Relaxed structures from a DFT study of Pt on Al's site at the 1/2⟨110⟩ 60° dislocation in Al (Fm-3m)

They can include metastable forms and reference structures, such as a clean host or a free molecule. Learned potentials proposed many of the starting structures, and made any amorphous part.

The defect in the dipole's cell (Al629Pt), relaxed in PBEsol with the first 429 atoms held:
630
Lattice="43.3893 0 -0.7098 1.2841 27.7781 0.7352 0 0 8.5178" pbc="T T T"
Al 42.283 10.453 -0.291
Al 39.009 12.646 -0.262
Al 24.313 5.518 -0.17
Al 40.767 8.048 -0.192
Al 37.442 10.248 -0.186
Al 34.174 12.468 -0.155
Al 36.067 0.99 -0.058
Al 32.639 3.179 -0.118
Al 37.671 3.33 -0.068
Al 29.294 5.449 -0.14
Al 34.268 5.519 -0.109
Al 39.254 5.678 -0.104
Al 26.018 7.792 -0.125
Al 30.944 7.769 -0.119
Al 21.109 7.94 -0.125
Al 35.867 7.873 -0.133
Al 27.684 10.086 -0.096
Al 32.569 10.109 -0.125
Al 22.811 10.21 -0.08
Al 41.154 1.187 -0.003
Al 42.734 3.523 -0.03
Al 2.209 8.272 0.344
Al 3.698 10.674 0.251
Al 0.896 5.864 0.652
Al 2.873 1.386 0.794
Al 4.491 3.717 0.83
Al 39.265 24.295 0.781
Al 44.328 24.488 0.819
Al 40.845 26.63 0.753
Al 41.233 19.77 0.943
Al 42.745 22.14 0.854
Al 8.019 1.49 0.991
Al 42.991 15.171 1.014
Al 39.718 17.365 1.043
Al 13.153 1.408 1.09
Al 9.747 3.768 1.118
Al 6.125 5.994 1.135
Al 41.42 12.756 1.096
Al 38.171 14.949 1.142
Al 14.944 3.61 1.175
Al 21.814 5.596 1.242
Al 43.195 8.152 1.166
Al 39.868 10.345 1.187
Al 36.594 12.546 1.214
Al 35.153 3.246 1.332
Al 26.805 5.466 1.262
Al 31.78 5.468 1.298
Al 36.758 5.592 1.316
Al 16.768 5.804 1.251
Al 41.759 5.77 1.322
Al 11.492 6.012 1.274
Al 28.48 7.762 1.299
Al 33.406 7.808 1.298
Al 23.559 7.853 1.292
Al 18.676 8.045 1.302
Al 38.322 7.954 1.264
Al 13.914 8.303 1.338
Al 25.244 10.131 1.331
Al 30.127 10.079 1.312
Al 35.008 10.167 1.269
Al 38.609 1.086 1.392
Al 40.196 3.424 1.367
Al 9.278 8.399 1.398
Al 20.391 10.314 1.353
Al 15.6 10.571 1.396
Al 17.28 12.84 1.433
Al 10.841 10.766 1.463
Al 12.485 13.056 1.479
Al 14.131 15.335 1.505
Al 9.285 15.421 1.545
Al 15.8 17.611 1.541
Al 2.543 26.828 1.519
Al 4.59 8.361 1.597
Al 6.091 10.733 1.584
Al 7.673 13.087 1.55
Al 4.438 15.35 1.617
Al 1.169 17.57 1.647
Al 6.042 17.709 1.586
Al 10.927 17.733 1.557
Al 2.744 19.945 1.594
Al 12.593 20.028 1.586
Al 7.667 20.05 1.58
Al 4.342 22.299 1.57
Al 14.298 22.302 1.631
Al 9.317 22.37 1.6
Al 5.97 24.639 1.578
Al 7.621 26.969 1.622
Al 2.851 12.971 1.67
Al 10.992 24.67 1.651
Al 12.698 26.944 1.728
Al 1.298 10.569 1.763
Al 1.9 3.621 2.147
Al 38.295 26.529 2.14
Al 0.314 1.288 2.159
Al 3.465 5.945 2.217
Al 41.802 24.394 2.223
Al 43.389 26.731 2.198
Al 5.437 1.463 2.298
Al 43.678 19.864 2.326
Al 40.24 22.048 2.268
Al 7.12 3.751 2.441
Al 43.83 12.869 2.449
Al 42.132 17.473 2.403
Al 38.805 19.665 2.425
Al 15.714 1.298 2.523
Al 10.59 1.477 2.476
Al 42.283 10.453 2.548
Al 40.58 15.061 2.495
Al 37.313 17.248 2.538
Al 17.508 3.488 2.596
Al 12.357 3.721 2.583
Al 40.767 8.048 2.648
Al 39.009 12.646 2.577
Al 35.76 14.847 2.631
Al 32.639 3.179 2.722
Al 29.294 5.449 2.7
Al 24.312 5.518 2.669
Al 34.268 5.519 2.73
Al 19.304 5.694 2.663
Al 39.254 5.678 2.736
Al 14.176 5.92 2.684
Al 8.78 6.023 2.666
Al 26.018 7.792 2.714
Al 30.943 7.769 2.72
Al 21.109 7.94 2.714
Al 35.867 7.873 2.706
Al 16.274 8.166 2.736
Al 27.684 10.086 2.743
Al 32.569 10.109 2.714
Al 37.442 10.248 2.653
Al 34.174 12.468 2.684
Al 36.067 0.99 2.781
Al 41.154 1.187 2.837
Al 37.671 3.33 2.771
Al 42.734 3.523 2.809
Al 11.592 8.408 2.785
Al 22.811 10.21 2.76
Al 17.988 10.436 2.791
Al 13.221 10.698 2.846
Al 19.672 12.708 2.832
Al 6.946 8.365 2.88
Al 8.466 10.761 2.934
Al 14.886 12.964 2.875
Al 10.078 13.096 2.929
Al 16.541 15.235 2.907
Al 11.711 15.399 2.942
Al 5.264 13.044 3.023
Al 6.861 15.402 2.995
Al 3.602 17.651 3.031
Al 8.484 17.739 2.988
Al 13.367 17.689 2.969
Al 5.204 20.01 3.003
Al 15.051 19.967 3.008
Al 10.131 20.057 3.002
Al 1.852 22.226 2.984
Al 6.83 22.35 3.002
Al 11.806 22.353 3.037
Al 3.457 24.572 2.968
Al 8.481 24.676 3.034
Al 5.082 26.911 2.983
Al 3.698 10.674 3.091
Al 2.017 15.271 3.087
Al 13.506 24.626 3.097
Al 10.161 26.978 3.105
Al 2.209 8.272 3.184
Al 15.237 26.868 3.173
Al 0.896 5.864 3.491
Al 2.873 1.386 3.633
Al 39.265 24.295 3.62
Al 40.845 26.63 3.592
Al 4.491 3.717 3.669
Al 42.745 22.14 3.694
Al 44.328 24.488 3.658
Al 8.019 1.49 3.83
Al 41.233 19.77 3.782
Al 13.153 1.408 3.929
Al 41.42 12.756 3.935
Al 42.991 15.171 3.853
Al 39.718 17.365 3.882
Al 14.944 3.61 4.014
Al 9.747 3.768 3.958
Al 6.125 5.994 3.974
Al 43.195 8.152 4.005
Al 39.868 10.345 4.027
Al 38.171 14.949 3.981
Al 26.805 5.466 4.102
Al 31.78 5.468 4.137
Al 21.814 5.596 4.082
Al 16.768 5.804 4.09
Al 11.492 6.012 4.114
Al 28.48 7.762 4.138
Al 33.406 7.808 4.137
Al 23.559 7.853 4.131
Al 18.676 8.045 4.142
Al 38.322 7.954 4.104
Al 35.008 10.167 4.108
Al 36.594 12.546 4.053
Al 38.609 1.086 4.231
Al 35.153 3.246 4.171
Al 40.196 3.424 4.206
Al 36.758 5.592 4.155
Al 41.759 5.77 4.161
Al 13.914 8.303 4.177
Al 9.278 8.399 4.238
Al 25.244 10.131 4.17
Al 30.127 10.079 4.152
Al 20.391 10.314 4.192
Al 15.6 10.571 4.235
Al 10.841 10.766 4.302
Al 17.28 12.84 4.272
Al 12.485 13.056 4.318
Al 14.131 15.335 4.344
Al 4.59 8.361 4.436
Al 6.091 10.733 4.423
Al 7.673 13.087 4.389
Al 9.285 15.421 4.384
Al 15.8 17.611 4.38
Al 6.042 17.709 4.425
Al 10.927 17.733 4.397
Al 2.744 19.945 4.433
Al 12.593 20.028 4.425
Al 7.667 20.05 4.419
Al 4.342 22.299 4.409
Al 9.317 22.37 4.44
Al 5.97 24.639 4.417
Al 2.543 26.828 4.358
Al 2.851 12.971 4.509
Al 4.438 15.35 4.456
Al 1.169 17.57 4.487
Al 14.298 22.302 4.47
Al 10.992 24.67 4.49
Al 7.621 26.969 4.461
Al 1.298 10.569 4.602
Al 12.698 26.944 4.567
Al 0.314 1.288 4.998
Al 1.9 3.621 4.986
Al 38.295 26.529 4.98
Al 43.389 26.731 5.037
Al 5.437 1.463 5.137
Al 3.465 5.945 5.056
Al 40.24 22.048 5.107
Al 41.802 24.394 5.062
Al 42.132 17.473 5.243
Al 43.678 19.864 5.165
Al 10.59 1.477 5.316
Al 7.12 3.751 5.281
Al 43.83 12.869 5.289
Al 40.58 15.061 5.334
Al 38.805 19.665 5.265
Al 15.714 1.298 5.362
Al 17.508 3.488 5.436
Al 12.357 3.721 5.422
Al 42.283 10.453 5.387
Al 39.009 12.646 5.417
Al 37.313 17.248 5.377
Al 29.294 5.449 5.539
Al 24.312 5.518 5.508
Al 19.304 5.694 5.502
Al 14.176 5.92 5.523
Al 8.78 6.023 5.506
Al 35.867 7.873 5.545
Al 40.767 8.048 5.487
Al 37.442 10.248 5.493
Al 34.174 12.468 5.523
Al 35.76 14.847 5.471
Al 36.067 0.99 5.62
Al 32.639 3.179 5.561
Al 37.671 3.33 5.61
Al 42.734 3.523 5.648
Al 34.268 5.519 5.57
Al 39.254 5.678 5.575
Al 26.018 7.792 5.553
Al 30.944 7.769 5.56
Al 21.109 7.94 5.553
Al 16.274 8.166 5.576
Al 11.592 8.408 5.624
Al 27.684 10.086 5.582
Al 32.569 10.109 5.554
Al 22.811 10.21 5.599
Al 17.988 10.436 5.63
Al 41.154 1.187 5.676
Al 6.946 8.365 5.72
Al 13.221 10.698 5.685
Al 19.672 12.708 5.671
Al 14.886 12.964 5.714
Al 16.541 15.235 5.746
Al 8.466 10.761 5.773
Al 10.078 13.096 5.768
Al 6.861 15.402 5.835
Al 11.711 15.399 5.781
Al 8.484 17.739 5.827
Al 13.367 17.689 5.809
Al 5.204 20.01 5.842
Al 15.051 19.967 5.847
Al 10.131 20.057 5.841
Al 1.852 22.226 5.823
Al 6.83 22.35 5.841
Al 3.457 24.572 5.807
Al 5.082 26.911 5.823
Al 3.698 10.674 5.93
Al 5.264 13.044 5.863
Al 2.017 15.271 5.926
Al 3.602 17.651 5.871
Al 11.806 22.353 5.877
Al 13.506 24.626 5.936
Al 8.481 24.676 5.873
Al 10.161 26.978 5.945
Al 2.209 8.272 6.023
Al 15.237 26.868 6.012
Al 0.896 5.864 6.33
Al 40.845 26.63 6.432
Al 2.873 1.386 6.472
Al 4.491 3.717 6.508
Al 42.745 22.14 6.533
Al 39.265 24.295 6.459
Al 44.328 24.488 6.497
Al 41.233 19.77 6.622
Al 8.019 1.49 6.669
Al 42.991 15.171 6.692
Al 39.718 17.365 6.722
Al 13.153 1.408 6.769
Al 9.747 3.768 6.797
Al 6.125 5.994 6.814
Al 43.195 8.152 6.845
Al 41.42 12.756 6.775
Al 38.171 14.949 6.82
Al 14.944 3.61 6.853
Al 26.805 5.466 6.941
Al 21.814 5.596 6.921
Al 16.768 5.804 6.929
Al 38.322 7.954 6.943
Al 35.008 10.167 6.948
Al 39.868 10.345 6.866
Al 36.594 12.546 6.893
Al 35.153 3.246 7.01
Al 40.196 3.424 7.046
Al 31.78 5.468 6.976
Al 36.758 5.592 6.995
Al 41.759 5.77 7
Al 11.493 6.012 6.953
Al 28.48 7.762 6.977
Al 33.406 7.808 6.976
Al 23.559 7.853 6.971
Al 18.676 8.045 6.981
Al 13.914 8.303 7.016
Al 25.244 10.131 7.01
Al 30.127 10.079 6.991
Al 20.391 10.314 7.032
Al 38.609 1.086 7.071
Al 9.278 8.399 7.077
Al 15.6 10.571 7.074
Al 10.841 10.766 7.142
Al 17.28 12.84 7.112
Al 7.673 13.087 7.228
Al 12.485 13.056 7.157
Al 14.131 15.335 7.183
Al 9.285 15.421 7.223
Al 15.8 17.611 7.219
Al 10.927 17.733 7.236
Al 4.342 22.299 7.248
Al 2.543 26.828 7.197
Al 4.59 8.361 7.275
Al 6.091 10.733 7.262
Al 2.851 12.971 7.348
Al 4.438 15.35 7.295
Al 1.169 17.57 7.326
Al 6.042 17.709 7.265
Al 2.744 19.945 7.273
Al 12.593 20.028 7.264
Al 7.667 20.05 7.258
Al 14.298 22.302 7.31
Al 9.317 22.37 7.279
Al 5.97 24.639 7.256
Al 10.992 24.67 7.33
Al 7.621 26.969 7.301
Al 1.298 10.569 7.442
Al 12.698 26.944 7.406
Al 0.314 1.288 7.838
Al 1.9 3.621 7.826
Al 38.295 26.529 7.819
Al 3.465 5.945 7.895
Al 40.24 22.048 7.947
Al 41.802 24.394 7.901
Al 43.389 26.731 7.876
Al 5.437 1.463 7.977
Al 43.678 19.864 8.005
Al 7.12 3.751 8.12
Al 43.83 12.869 8.128
Al 42.132 17.473 8.082
Al 38.805 19.665 8.104
Al 15.714 1.298 8.202
Al 10.59 1.477 8.155
Al 40.58 15.061 8.174
Al 37.313 17.248 8.217
Al 17.508 3.488 8.275
Al 12.357 3.721 8.262
Al 19.304 5.694 8.341
Al 8.78 6.023 8.345
Al 35.76 14.847 8.31
Al 14.176 5.92 8.362
Al 16.274 8.166 8.415
Al 11.592 8.408 8.464
Al 17.988 10.436 8.47
Al 13.221 10.698 8.524
Al 19.672 12.708 8.511
Al 6.946 8.365 8.559
Al 8.466 10.761 8.613
Al 14.886 12.964 8.553
Al 10.078 13.096 8.607
Al 16.541 15.235 8.586
Al 11.711 15.399 8.621
Al 13.367 17.689 8.648
Al 3.457 24.572 8.647
Al 5.264 13.044 8.702
Al 6.861 15.402 8.674
Al 3.602 17.651 8.71
Al 8.484 17.739 8.667
Al 5.204 20.01 8.681
Al 15.051 19.967 8.687
Al 10.131 20.057 8.68
Al 1.852 22.226 8.663
Al 6.83 22.35 8.681
Al 11.806 22.353 8.716
Al 8.481 24.676 8.713
Al 5.082 26.911 8.662
Al 2.017 15.271 8.766
Al 13.506 24.626 8.776
Al 10.161 26.978 8.784
Al 15.237 26.868 8.852
Al 25.912 0.829 -0.265
Al 20.824 1.063 -0.307
Al 30.964 0.825 -0.156
Al 27.614 3.139 -0.187
Al 22.589 3.271 -0.233
Al 29.321 12.402 -0.083
Al 30.934 14.73 -0.088
Al 24.483 12.492 -0.044
Al 26.13 14.786 -0.017
Al 29.387 19.395 0.06
Al 24.699 19.541 0.131
Pt 26.479 21.857 0.208
Al 28.6 23.71 0.313
Al 23.554 24.248 0.288
Al 32.594 21.814 0.375
Al 25.425 26.389 0.362
Al 30.536 26.253 0.484
Al 34.167 24.116 0.642
Al 35.747 26.442 0.67
Al 37.722 21.954 0.814
Al 23.375 0.946 1.124
Al 18.269 1.183 1.108
Al 36.408 19.545 1.111
Al 28.432 0.81 1.196
Al 25.111 3.182 1.203
Al 20.054 3.375 1.179
Al 34.918 17.138 1.209
Al 33.528 0.913 1.318
Al 30.121 3.132 1.267
Al 31.748 12.415 1.306
Al 33.347 14.767 1.277
Al 26.898 12.426 1.358
Al 22.075 12.593 1.393
Al 28.527 14.737 1.372
Al 23.737 14.875 1.429
Al 30.151 17.048 1.367
Al 31.702 19.417 1.405
Al 18.944 15.114 1.468
Al 25.41 17.179 1.455
Al 20.624 17.389 1.513
Al 27.045 19.545 1.48
Al 22.343 19.67 1.568
Al 17.497 19.877 1.586
Al 30.02 21.768 1.63
Al 24.301 21.896 1.645
Al 19.284 22.125 1.639
Al 26.125 24.077 1.697
Al 21.062 24.347 1.712
Al 16.02 24.55 1.695
Al 27.991 26.248 1.799
Al 22.869 26.535 1.786
Al 17.777 26.764 1.768
Al 31.576 24.074 1.895
Al 33.191 26.369 2.015
Al 35.168 21.871 2.104
Al 36.717 24.199 2.16
Al 20.825 1.064 2.535
Al 25.915 0.845 2.57
Al 22.59 3.27 2.605
Al 30.984 0.847 2.686
Al 27.617 3.137 2.65
Al 32.526 17.072 2.717
Al 34.033 19.448 2.694
Al 29.321 12.405 2.757
Al 24.482 12.495 2.797
Al 30.934 14.729 2.753
Al 26.13 14.785 2.82
Al 27.769 17.105 2.832
Al 21.338 14.985 2.868
Al 23.018 17.262 2.909
Al 18.219 17.502 2.95
Al 29.33 19.444 2.889
Al 27.23 21.865 2.889
Al 24.699 19.51 2.974
Al 19.926 19.771 2.998
Al 21.785 22.025 3.067
Al 16.788 22.224 3.058
Al 28.932 24.033 3.147
Al 23.649 24.195 3.133
Al 18.541 24.45 3.125
Al 32.533 21.815 3.224
Al 25.444 26.399 3.216
Al 20.323 26.654 3.193
Al 30.601 26.311 3.315
Al 34.138 24.105 3.485
Al 35.74 26.437 3.51
Al 37.721 21.954 3.653
Al 18.269 1.183 3.948
Al 28.442 0.817 4.038
Al 23.377 0.948 3.965
Al 25.113 3.178 4.044
Al 20.052 3.377 4.017
Al 34.916 17.139 4.047
Al 36.409 19.545 3.95
Al 30.125 3.138 4.108
Al 31.748 12.416 4.145
Al 33.348 14.768 4.116
Al 33.527 0.909 4.16
Al 26.9 12.43 4.199
Al 22.073 12.588 4.232
Al 28.527 14.746 4.211
Al 30.144 17.063 4.201
Al 31.666 19.433 4.244
Al 23.736 14.875 4.267
Al 18.942 15.112 4.307
Al 25.41 17.155 4.302
Al 20.629 17.389 4.352
Al 27.02 19.552 4.365
Al 22.336 19.667 4.409
Al 17.499 19.879 4.427
Al 29.864 21.784 4.477
Al 24.506 21.89 4.454
Al 19.278 22.127 4.479
Al 26.301 24.054 4.533
Al 21.08 24.347 4.545
Al 16.02 24.55 4.534
Al 22.887 26.525 4.618
Al 17.776 26.766 4.606
Al 31.517 24.053 4.736
Al 28.024 26.303 4.655
Al 35.168 21.872 4.94
Al 33.177 26.355 4.856
Al 36.718 24.201 4.999
Al 25.922 0.836 5.422
Al 20.826 1.066 5.368
Al 22.59 3.271 5.445
Al 30.982 0.842 5.525
Al 27.618 3.136 5.492
Al 34.028 19.45 5.525
Al 29.32 12.405 5.595
Al 24.483 12.493 5.636
Al 30.934 14.732 5.589
Al 32.523 17.074 5.553
Al 26.131 14.781 5.663
Al 21.337 14.985 5.707
Al 27.771 17.102 5.676
Al 29.327 19.435 5.749
Al 23.018 17.26 5.754
Al 18.219 17.503 5.787
Al 24.698 19.513 5.807
Al 19.927 19.773 5.84
Al 21.789 22.024 5.878
Al 16.787 22.224 5.899
Al 27.181 21.878 6.001
Al 28.916 24.027 6.02
Al 23.652 24.205 5.953
Al 18.543 24.45 5.96
Al 25.452 26.403 6.039
Al 20.322 26.656 6.03
Al 32.527 21.815 6.051
Al 30.592 26.304 6.166
Al 34.125 24.101 6.327
Al 35.733 26.434 6.351
Al 37.726 21.952 6.492
Al 23.378 0.945 6.802
Al 18.269 1.184 6.786
Al 36.407 19.543 6.786
Al 28.436 0.809 6.88
Al 30.122 3.132 6.948
Al 25.112 3.181 6.884
Al 20.055 3.375 6.857
Al 34.917 17.137 6.884
Al 33.521 0.908 7
Al 26.899 12.426 7.038
Al 31.748 12.414 6.984
Al 33.346 14.768 6.954
Al 30.147 17.053 7.043
Al 22.075 12.592 7.072
Al 28.527 14.739 7.051
Al 23.737 14.872 7.105
Al 18.944 15.114 7.148
Al 25.41 17.168 7.145
Al 31.695 19.414 7.073
Al 20.624 17.388 7.19
Al 22.342 19.67 7.249
Al 27.039 19.532 7.251
Al 17.497 19.877 7.267
Al 29.949 21.753 7.322
Al 24.307 21.901 7.271
Al 19.283 22.124 7.318
Al 26.154 24.089 7.384
Al 21.062 24.347 7.378
Al 16.02 24.55 7.373
Al 22.865 26.541 7.448
Al 17.777 26.764 7.446
Al 28.016 26.233 7.52
Al 31.513 24.051 7.594
Al 33.17 26.354 7.697
Al 35.182 21.868 7.775
Al 36.72 24.2 7.833
Al 32.53 17.065 8.395
Al 34.04 19.439 8.363
Al 21.339 14.988 8.547
Al 27.77 17.1 8.518
Al 23.014 17.26 8.588
Al 18.219 17.506 8.627
Al 19.939 19.779 8.679
Al 21.812 22.03 8.731
Al 16.785 22.225 8.738
Al 18.544 24.449 8.802
Al 20.315 26.658 8.87
